Simulation summary

## gaseous SH(OMe), name: hydrido(methoxo)sulfur
ωB97X-D3(BJ) results
S Hirshfeld charge: 0.03 e
q_Hirshfeld(terminal H on central S): 0.06 e
charge on the MeO ligand from Hirshfeld population analysis: -0.08 e

## amorphous WO₃ with an OH density of 4.1 nm⁻², as a model of native W oxide, MoOCl4 adsorbed, A = 1.46 nm² per cell
ωB97M-V//r2SCAN+rVV10 results
remark: not checked against measurements; one patch of a glass that a learned potential made
molecular adsorption energy (negative if bound): -1.04 eV

## Si₂N₂O in Cmc2₁, V_Si-O_N complex, most stable geometry for each charge state
HSE06 results
remark: the supercell may bias an open shell's anisotropy; not checked against measurements
lowest eigenvalue of the elastic dipole tensor in charge state 0 (positive for lattice expansion): -31.6 eV
middle principal value of the elastic dipole tensor Pij at q = 0 (positive = expands the crystal): -4.8 eV
largest eigenvalue of the defect force-dipole tensor at charge 0 (positive when the defect expands the lattice): 4.7 eV

## Si-O bond breaking by H₃PO₄(aq) in SiO₂ modeled as a Si(OSiH₃)(OH)F-OSiH₃ cluster, 1 M etchant, 3 more waters treated explicitly, associative channel
ωB97M-V/C-PCM//B3LYP-D4 results
remark: this method missed its lab check; the change with temperature is unreliable
common logarithm of the transition-state theory (TST) rate per bond per second in 1 molar etchant at 80 °C: 2.3
common logarithm of the transition-state theory (TST) rate per bond per second in 1 molar etchant at 160 °C: 2.1